| crystal | space group | system | method | remark | result |
|---|---|---|---|---|---|
| monoclinic AgS$_2$ | Cc | neutral vacancy on the silver sublattice (V$_{Ag}$) (site 2 of 2), 36-atom host supercell | r2SCAN | - | average displacement of first-nearest-neighbor atoms away from the defect site -0.084 Å; maximum displacement of a host atom from its unrelaxed position 0.168 Å |
| BaPd2Ge | P63/mmc | (11-20) surface, 4.4 Å film | PBEsol | doubtful | vacuum work function 3.47 eV |
| InAlBP3 | Cm | - | r2SCAN | - | cell length a 12.44 Å; b 3.680 Å; lattice parameter c 5.419 Å; density 3.651 g/cm³; mean nearest-neighbour (NN) spacing 2.153 Å; mean In–neighbor distance (4 nearest neighbors) 2.524 Å |
| CaPt4Ga6 | P-6m2 | Pd substituting for Pt (10-fold site), 1 in 12 | r2SCAN | - | substitution energy 0.43 eV |
| (101) tetragonal Fe$_2$PtPdNi$_2$ surface | P4/mmm | film 10.2 angstroms in thickness | PBEsol+DMFT | - | largest local d moment surviving at long times in the paramagnet 2.865 μB; largest unscreened (instantaneous) d-shell local moment 2.977 μB |
| orthorhombic Y$_3$O$_4$Cl | Cmcm | nitrogen replacing oxygen (N$_{O}$) (site 1 of 3), 1 in every 16 substituted | PBEsol | - | total spin moment per cell 1 μB; largest atomic spin magnetic moment 0.695 μB |
| Fe$_4$Zn$_3$ | - | (001)-oriented film, ~10 Å thick ({100} of the parent cubic lattice), outermost Zn replaced by In | SCAN+rVV10 | - | magnetization M 1.42 Bohr magnetons per atom |
| rhombohedral Sc$_4$Zn$_3$Al | R$\bar{3}$m | - | PBEsol | - | C$_{33}$ 191.5 GPa; C$_{44}$ 43.11 GPa; Poisson's ratio from the Hill-averaged bulk and shear moduli 0.253; longitudinal wave velocity of the polycrystalline aggregate 5.688 km/s; transverse wave speed c$_T$ in a polycrystalline solid 3.271 km/s; Θ$_D$ (elastic) 411.0 K |
| hexagonal Ni$_3$Ge | P6$_3$/mmc | neutral antisite nickel on the germanium sublattice (Ni$_{Ge}$), 24-atom host supercell | PBEsol | doubtful | total spin moment per cell 1.382 μB |
| (010) monoclinic MoIr$_5$ surface | C2/m | film 3.8 angstroms in thickness | r2SCAN+D3(BJ)-ATM | - | surface energy per unit area 3.47 J m-2 |
| (010) monoclinic InAl$_3$P$_2$As$_2$ surface | Cm | film 10.0 angstroms in thickness | r2SCAN+D3(BJ) | - | conduction band minimum below the vacuum level 4.35 eV |
| rhombohedral Ga$_5$N$_4$As | R3m | carbon replacing nitrogen (C$_{N}$) (site 2 of 4), 1 in every 16 substituted | PBEsol | doubtful | substitution energy 1.29 eV |